Computed values

* bixbyite-type vanadium sesquioxide, element: Li: r2SCAN meta-GGA mean lithium binding energy at interstitial sites 0.26 eV, average lithium insertion voltage 0.26 V, volume expansion upon Li insertion 26.8 %, number of Li atoms inserted per formula unit 1.5, decomposition energy after filling with lithium (negative if stable) 302 meV/atom
* vanadium pentoxide (V$_2$O$_5$) [Cmm2], element: Li: r2SCAN meta-GGA mean lithium binding energy at interstitial sites 3.23 eV, average lithium insertion voltage 3.23 V, volume expansion upon Li insertion 13.2 %, number of Li atoms inserted per formula unit 1, decomposition energy after filling with lithium (negative if stable) 57 meV/atom
* lithium orthoniobate (Li$_3$NbO$_4$) [C2/m], element: Li: r2SCAN meta-GGA mean lithium binding energy at interstitial sites -0.24 eV, average lithium insertion voltage -0.24 V, volume expansion upon Li insertion 4.3 %, number of Li atoms inserted per formula unit 0.5, decomposition energy after filling with lithium (negative if stable) 71 meV/atom
* Ta$_2$NbO$_8$ [P2], element: Li: r2SCAN meta-GGA mean lithium binding energy at interstitial sites 4.02 eV, average lithium insertion voltage 4.02 V, volume expansion upon Li insertion -4.5 %, number of Li atoms inserted per formula unit 1, decomposition energy after filling with lithium (negative if stable) 35 meV/atom